| Crystal | Symmetry | System | Theory | Remark | Work function [eV] |
|---|---|---|---|---|---|
| GaMgAs | C2 | (001) surface plane, film thickness 7.5 Å | rVV10 | - | 3.42 |
| Nb4Ti | C2/m | (100) surface plane, film thickness 6.7 Å | SG4 | - | 3.62 |
| Ir3Ta | R-3m | (0001) surface plane, film thickness 4.5 Å | HSE12s | - | 4.86 |
| Ag3Rh2Mg4 | P-3m1 | (10-10) surface plane, film thickness 7.7 Å | DFT-PBEsol | - | 3.97 |
| BaMn2PAs | I4mm | (100) surface, 7.6 Å film | optB88-vdW | - | 3.36 |
| ZnPt2Si2 | C2/m | (110) surface plane, film thickness 4.1 Å | DFT (r2SCAN) | - | 4.73 |
| V2ZrB2 | I4/mmm | (100) surface plane, film thickness 6.8 Å | mBEEF | - | 4.18 |
| NiScP | Pnma | (100) surface plane, film thickness 6.3 Å | DFT-PBEsol | - | 4.51 |
| Ca2Ag | Pnma | (110) surface, 3.5 Å film | MVS | - | 2.63 |
| CrV | Imma | (110) surface plane, film thickness 3.5 Å | DFT-PBEsol | doubtful | 4.31 |
| NiAs-type niobium(II) sulfide | P63/mmc | (10-10) surface plane, film thickness 16.9 Å | hybrid DFT (HSE06) | - | 3.97 |
| Cd2Cu9Ca | P4/mbm | (100) surface plane, film thickness 4.1 Å | r2SCAN+SOC | - | 4.39 |
| CsCl-type LuCd | Pm-3m | (110) surface, 15.3 Å film | vdW-DF-cx | - | 3.92 |
| WAs2 (tungsten diarsenide) | Cmc21 | (110) surface plane, film thickness 12.6 Å | vdW-DF2 | - | 4.23 |
| Co5Ir2 | C2/m | (001) surface plane, film thickness 16.8 Å | DFT-PBEsol | - | 4.78 |
| GaIn3Sc2N6 | C2/m | (100) surface plane, film thickness 4.8 Å | r2SCAN+SOC | doubtful | 3.98 |
| NiS2 (nickel disulphide) | - | film, in (100) orientation,, roughly 9 angstroms thick | DFT (r2SCAN) | - | 5.22 |
| Ga2RuMg | P21/c | (010) surface plane, film thickness 11.1 Å | DFT (LDA) | - | 4.57 |
| Pt5Cu2Ga | Pbam | (100) surface, 10.7 Å film | DFT-PBEsol | - | 5.02 |
| Ag5Al3 | R3m | (11-20) surface, 5.8 Å film | HISS | - | 4.05 |
| Ni2PtCoFe2 | P4mm | (110) surface plane, film thickness 7.3 Å | hybrid DFT (HSE06) | - | 4.38 |
| BaHfAs2 | P63/mmc | (11-20) surface, 10.0 Å film | rMS-RPBEl | - | 3.04 |
| Zn5NiSc6 | Cmmm | (010) surface plane, film thickness 20.8 Å | hybrid DFT (HSE06) | - | 3.87 |
| AlTiSiN | P63mc | (10-10) surface, 9.8 Å film | DFT (r2SCAN) | doubtful: a label or description may not fit the structure that was computed | 3.79 |